- amorphous gallium-zinc oxide (1:5 Ga:Zn), 78 O atoms, quenched structure 6, no defects: LAK on r2SCAN geometries (remark: such values missed their lab check; a learned potential made the glass) mean size of the quadrupole coupling C_Q of ¹⁷O (over all) 2.72 MHz, mean size of the quadrupole coupling C_Q of ¹⁷O (over the 17 bonded to 3 metals) 4.01 MHz, mean size of the quadrupole coupling C_Q of ¹⁷O (over the 59 bonded to 4 metals) 2.34 MHz
- amorphous indium-gallium oxide (1:2 In:Ga), 108 O atoms, quenched structure 5, no defects: LAK on r2SCAN geometries (remark: such values missed their lab check; a learned potential made the glass) mean size of the quadrupole coupling C_Q of ¹⁷O (over all) 4.13 MHz, mean size of the quadrupole coupling C_Q of ¹⁷O (over the 82 bonded to 3 metals) 4.60 MHz, mean size of the quadrupole coupling C_Q of ¹⁷O (over the 25 bonded to 4 metals) 2.53 MHz
- amorphous indium-gallium oxide (1:1 In:Ga), 108 O atoms, quenched structure 8, no defects: r2SCAN with semicore states (remark: such values missed their lab check; a learned potential made the glass) mean size of the quadrupole coupling C_Q of ¹⁷O (over all) 4.11 MHz, mean size of the quadrupole coupling C_Q of ¹⁷O (over the 70 bonded to 3 metals) 4.81 MHz, mean size of the quadrupole coupling C_Q of ¹⁷O (over the 37 bonded to 4 metals) 2.73 MHz
- amorphous indium-zinc oxide (1:2 In:Zn), 84 O atoms, quenched structure 5, no defects: r2SCAN with semicore states (remark: such values missed their lab check; a learned potential made the glass) mean size of the quadrupole coupling C_Q of ¹⁷O (over all) 2.53 MHz, mean size of the quadrupole coupling C_Q of ¹⁷O (over the 9 bonded to 3 metals) 4.12 MHz, mean size of the quadrupole coupling C_Q of ¹⁷O (over the 73 bonded to 4 metals) 2.36 MHz
- amorphous In-Ga-Zn oxide (In:Ga:Zn = 2:3:1), 102 O atoms, defect-free, quenched sample 8: r2SCAN with semicore states (remark: such values missed their lab check; a learned potential made the glass) mean size of the quadrupole coupling C_Q of ¹⁷O (over all) 4.23 MHz, mean size of the quadrupole coupling C_Q of ¹⁷O (over the 63 bonded to 3 metals) 5.03 MHz, mean size of the quadrupole coupling C_Q of ¹⁷O (over the 39 bonded to 4 metals) 2.95 MHz